{"compound": "clean wurtzite ZnO(10-10)", "system": "surface Zn atom (bonded to 3 O, and to O of the adsorbate; level with the adsorbate-free surface's top heavy atom) beside intact adsorbed MeOH, coverage = 0.75/nm2", "method": "r²SCAN on r²SCAN+rVV10 geometries", "Bader charge on Zn in the ground state [e]": 1.29, "Bader charge on Zn in the core-hole state, including the charge of the hole [e]": 1.88}
{"compound": "iridium monosilicide", "space_group": "Pnma", "system": "Zn_i", "method": "DFT (r2SCAN)", "QTAIM atomic charge q(Zn) [e]": 0.27, "local magnetic moment on Zn [Bohr magnetons]": 0, "V_rel [Å^3]": 14.5, "d_min(Zn-Si) [Å]": 2.27, "d_min(Zn-Ir) [Å]": 2.49}
{"compound": "added Zn atom in a-Ir45Ta55", "system": "optimized from starting points in the largest free-volume pockets, avg. over sites", "method": "DFT (r2SCAN)", "remark": "a learned potential made the glass", "Bader partial charge of zinc at rest, not at the saddle point [e]": -0.09, "Bader volume of Zn at its equilibrium site [Å^3]": 12.5, "on-site magnetic moment of zinc in its relaxed configuration [Bohr magnetons]": 0, "equilibrium distance between Zn and the closest atom [Å]": 2.49}
{"compound": "added Zn atom in a-TiB2", "system": "optimized from starting points in the largest free-volume pockets, avg. over sites", "method": "DFT (r2SCAN)", "remark": "a learned potential made the glass", "Bader partial charge of zinc at rest, not at the saddle point [e]": 0.27, "Bader volume of Zn at its equilibrium site [Å^3]": 12.1, "on-site magnetic moment of zinc in its relaxed configuration [Bohr magnetons]": 0, "equilibrium distance between Zn and the closest atom [Å]": 2.10}
{"compound": "zinc-blende gallium phosphide", "space_group": "F-43m", "system": "nearest-neighbor S_P–Zn_Ga pair, charge 0, atom: Zn with 3 P at 2.33 Å and 1 S at 2.49 Å, part of the defect", "method": "DFT (r2SCAN)", "ground-state Bader charge of Zn [e]": 0.68}
{"compound": "added Zn atom in a-Ta50N32O18", "system": "optimized from starting points in the largest free-volume pockets, avg. over sites", "method": "DFT (r2SCAN)", "remark": "a learned potential made the glass", "Bader partial charge of zinc at rest, not at the saddle point [e]": 0.62, "Bader volume of Zn at its equilibrium site [Å^3]": 12.5, "on-site magnetic moment of zinc in its relaxed configuration [Bohr magnetons]": 0, "equilibrium distance between Zn and the closest atom [Å]": 1.99}
{"compound": "trimolybdenum silicide", "space_group": "Pm-3n", "system": "zinc diffusing by the vacancy mechanism, substitutional on the Mo site, paired with V_Mo", "method": "DFT (r2SCAN)", "Bader charge on Zn at the saddle point [e]": -0.11, "μ(Zn) at the transition state [Bohr magnetons]": 0, "transition-state relaxation volume [Å^3]": -4.0, "shortest Zn-Mo interatomic distance at the saddle point [Å]": 2.48, "shortest Zn-Si interatomic distance at the saddle point [Å]": 2.49}